Calculated properties

Compound; Space group; Case; Theory; Remark; Result
SrHF; P4/nmm; -; PBEsol+D3; -; formation enthalpy -2.28 eV per atom
orthorhombic MgAgZn2Te4; Ama2, #40; -; HSE; -; formation enthalpy -0.51 eV per atom
monoclinic TaNb2Ni2Al7; Cm, #8; +2% biaxial strain parallel to (100), zero out-of-plane strain; optB88-vdW; -; density of electronic states g(E) within roughly 0.4 eV on either side of the Fermi level 0.642 states/eV per atom
AlAs2GaN4; I-4; -; revTPSS; -; density of electronic states g(E) within roughly 0.2 eV on either side of the Fermi level 0.247 states/eV per atom
KNaMnH6; P42/mmc; -; r²SCAN; doubtful; CBM effective mass 1.20 m₀
monoclinic Mn3IrRhSe8; Cm, #8; at 2 gigapascals; r²SCAN; not the ground state; "density of electronic states g(E) within roughly 0.4 eV on either side of the Fermi level 0.338 states/eV per atom; spin polarisation in the vicinity of the Fermi level 56.52 %; maximum site-projected spin moment 4.103 μB"
tetragonal BaAgAl6; P4/mmm, #123; constrained to the BaAgZn6 lattice; PBEsol+D3; -; density of electronic states g(E) within roughly 0.2 eV on either side of the Fermi level 0.283 states/eV per atom
rhombohedral V3Nb2; R-3m, #166; -; SevenNet-l3i5 (machine-learned potential); -; min. optical phonon freq. at Γ (imag. as negative) 89.82 1/cm
orthorhombic Zr2Co4MgZn; Amm2, #38; -; PET-OMat-S (machine-learned potential); -; bulk elastic modulus 136 GPa
orthorhombic Li2Ba2AsBi; Ama2, #40; -; TPSS; doubtful: it includes the strain energy of another functional's geometry; formation enthalpy -0.97 eV per atom
tetragonal BaYMn4P4; P4/mmm, #123; at 6 gigapascals; GGA-PBEsol; -; "density of electronic states g(E) within roughly 0.2 eV on either side of the Fermi level 0.746 states/eV per atom; spin polarisation in the vicinity of the Fermi level -28.91 %; maximum site-projected spin moment 1.312 μB; E_MCA (positive: easy axis, negative: easy plane) 0.086 meV per atom; MAE per unit volume (positive for easy-axis anisotropy) 0.913 MJ/m³; orbital magnetic moment μL of the most magnetic species 0.013 μB"
rhombohedral W2MoSi5C8; R3m, #160; -; GGA-PBEsol; -; computed energy band gap 0.00 eV
trigonal Cd3ZnS3Te; P3m1, #156; at 4 gigapascals; r²SCAN; -; computed direct gap Eg,dir 0.220 eV
monoclinic Sc2Fe2CSn2; C2/m, #12; ferromagnetic; LDA; -; "density of electronic states g(E) within roughly 0.4 eV on either side of the Fermi level 0.801 states/eV per atom; spin polarisation in the vicinity of the Fermi level -0.14 %; maximum site-projected spin moment 1.817 μB"
CdZn7; Fm-3m; -; BLYP; -; density of electronic states g(E) within roughly 0.2 eV on either side of the Fermi level 0.364 states/eV per atom
Ga2NP; Pmma; -; rev-vdW-DF2; doubtful: the cells may differ in a second way, such as a distortion that only some of them made, so their differences needn't come from the stated change; average volume per atom 16.0 A^3/atom